Simulation summary

orthorhombic diholmium trisulfide [Pnma] by HSE (remark: 4f levels left out) => theoretical least direct gap 1.37 eV, theoretical band gap with spin-orbit coupling 1.34 eV [measured: Ho2S3 (monoclinic, P21/m): band gap = 2.58 eV]
cubic Ba2CaMoO6 [Fm-3m] by HSE => theoretical least direct gap 3.51 eV, theoretical band gap with spin-orbit coupling 3.45 eV
orthorhombic Ba2La2Se5 [Cmce] by HSE => theoretical least direct gap 2.17 eV, theoretical band gap with spin-orbit coupling 2.02 eV
orthorhombic KAg2TaSe4 [Ama2] by r2SCAN+rVV10 => theoretical least direct gap 1.88 eV
Sm3Au3Bi4 [I-43d] by HSE06+D3 (remark: 4f levels left out) => theoretical least direct gap 0.95 eV
rhombohedral Ba3Sc(BO3)3 [R-3] by HSE => theoretical least direct gap 6.34 eV, theoretical band gap with spin-orbit coupling 6.26 eV
triclinic CoHg8As7P8 [P1] by r²SCAN => theoretical least direct gap 0.64 eV
rhombohedral KLaTe2 [R-3m] by HSE => theoretical least direct gap 2.81 eV, theoretical band gap with spin-orbit coupling 1.91 eV